Calculated properties

r2SCAN+U predicts that triclinic Cd2Cu3Mg3O24PbV6 (#1) has a shear modulus G of 34 GPa and a Young modulus of 92 GPa.

r2SCAN+rVV10 predicts that Nb5Se2 (I4/mmm) has a magnetization M of 0.00 Bohr magnetons per atom.

r2SCAN gives the orthorhombic IrNiP (4 1 0) surface (#62) (spin-restricted) a WF of 5.03 eV.

MPB, on r2SCAN with the gap of HSE06 predicts that orthorhombic perovskite calcium hafnate has a minimum center-to-center spacing of two waveguides at a wavelength of 532 nm of 1001 nm.

r2SCAN, with independent particles predicts that μ-Co7Nb6 has a film extinction coefficient at 193 nm of 2.55 and an optical constant n of the film at a wavelength of 193 nm of 1.16.

r2SCAN gives orthorhombic Ca2N4SrU (#42) a κL along a at 300 K (BTE, r2SCAN) of 6.03 W/m·K, a lattice thermal conductivity along the b axis at 300 K (BTE, r2SCAN) of 7.70 W/m·K, a lattice thermal conductivity along [001] at 300 K obtained by solving the BTE with r2SCAN force constants of 5.87 W/m·K, a phonon mean-free-path at a normalised accumulated thermal conductivity of 0.5 at 300 K (Peierls–Boltzmann equation, r²SCAN) of 76.0 nm, a directionally averaged lattice thermal conductivity κl at 300 K for a monoisotopic composition (Peierls–Boltzmann equation, r2SCAN) of 6.56 W/m·K and a four-phonon contribution to the total scattering rate of heat-carrying phonons at 300 K (BTE, r2SCAN) of 11.8 %.

r2SCAN gives the hexagonal GeSrZn (11-22) surface (#187) a WF of 3.43 eV.

r2SCAN predicts that tetragonal CoSc2Zn (#123) has a max. atomic moment of 1.38 μ_B, a spontaneous magnetization of 0.00 T, an absolute spin polarisation at the Fermi level of 0.00 % and a magnetic energy difference ΔE = E_other − EFM (lowest-energy other order) of -12 meV per magnetic atom.

perturbation theory (r2SCAN) predicts that monoclinic Cu2Ga2Se3Te (#5) has an AMSET input high-frequency relative permittivity of 10.1.

r2SCAN predicts that rhombohedral MgO6Ti2Zn (#146) has an atomic volume of 10.3 Å³ per atom.

r2SCAN predicts that orthorhombic Nd3OZn (#63) has an electrical resistivity of a square nanowire 8 nm wide at 300 K (r2SCAN, with any SOC correction) of 98.5 micro-ohm cm, a r2SCAN Drude scattering time τ of electrons at 300 K, including any SOC correction of 7.0 fs, a Ziman resistivity ρe-ph at T = 77 K (r²SCAN plus SOC correction, if any) of 18.23 micro-ohm cm, a plasma frequency (r2SCAN, with any SOC correction) of 2.76 eV, a r2SCAN phonon-limited temperature coefficient of resistivity α at 300 K with any correction for spin-orbit coupling of 0.349 % per K and a maximum-to-minimum directional resistivity ratio of 1.20.

r2SCAN, from the optical spectrum gives Sc5Pt2Sb (I4/mcm) a plasma frequency of the Drude term of 1.80 eV.

rev-vdW-DF2 predicts that monoclinic CFPa (#12) (remark: the magnetic order is undecided) has a max. atomic moment of 0.11 μ_B, a spontaneous magnetization of 0.04 T and an absolute spin polarisation at the Fermi level of 25 %.

r2SCAN+rVV10 gives hexagonal KSe3Ta (#186) a magnetization M of 0.00 Bohr magnetons per atom.

r2SCAN gives hexagonal Ru3W (#187) a magnetization M of 0.00 Bohr magnetons per atom.

Boltzmann equation in r2SCAN gives chalcopyrite MgSnAs2 (I-42d) an off-diagonal share of the lattice thermal conductivity at 300 K from r2SCAN Boltzmann transport of 1.00 %, a highest-to-lowest directional ratio of lattice thermal conductivity κl at 300 K obtained by solving the BTE with r2SCAN force constants of 1.06, a smallest eigenvalue of the κL tensor at 300 K (r2SCAN-BTE) of 13.70 W/m·K, a mean relative spectral width of the phonon modes at 300 K from Boltzmann transport theory at the r²SCAN level of 0.70 % and an avg. lattice thermal conductivity (LTC) at 300 K with the r2SCAN meta-GGA of 14.0 W/m·K.